{"formula": "CuAu-ordered Ga2AsSb", "xc": "DFT-PBE", "volume per atom [Å^3/atom]": 27}